Calculated properties

unsupported (1̄11) nanosheet comprising 6 cationic layers of m-ZrO₂ (P21/c), bare, doped with 1 Ti for Zr per 44 Å² cell, dopants in the outermost cation layer by one-shot HSE06 on r²SCAN+rVV10 orbitals and geometries (remark: not checked against measurements) -> solution energy (taking up rutile TiO2 and giving off monoclinic ZrO2) 0.221 eV per Ti
a free-standing (001) film of 6 cation layers cut from monoclinic (P21/c) HfO2, 2×1 cell, bare, doped with 1 Ti for Hf per 53 Å² cell, dopants in the middle layers by LDA on r²SCAN+rVV10 geometries (remark: not checked against measurements) -> solution energy (taking up rutile TiO2 and giving off monoclinic HfO2) 0.315 eV per Ti, magnitude of the change on doping in the vacuum-level step 0.02 eV
unsupported (1̄11) nanosheet comprising 6 cationic layers of m-Hf₀.₅Zr₀.₅O₂ (P21/c), Hf and Zr in alternate planes, bare, doped with 1 Ti for Hf per 44 Å² cell, dopants in the second cation layer by r²SCAN on r²SCAN+rVV10 geometries (remark: not checked against measurements) -> solution energy (taking up rutile TiO2 and giving off monoclinic HfO2) 0.359 eV per Ti, change on doping in the vacuum-level step (face near the dopants minus far face) 0.06 eV